Computed values

Q: What does r2SCAN+rVV10 give for the reaction Al-N + NH3 → Al-NH2 + H-N of one molecule with one Al-N bond in a-AlN (at one 2.06 Å bond picked for a low transition state, with the attacked Al bonded to 5 N, and the leaving N to 4 Al at angles of 99°, 116° and 137° to the bond, in the product) (remark: a learned potential made the glass; other bonds change too)?
A: The distance of the departing nitrogen atom from the attacked aluminum atom is 2.70 angstrom, the r(Al_attacked–N_molecule) is 2.27 angstrom, the distance of the transferred hydrogen atom from the molecule's nitrogen atom is 1.66 angstrom and the distance between the leaving N and the transferred H is 1.03 angstrom.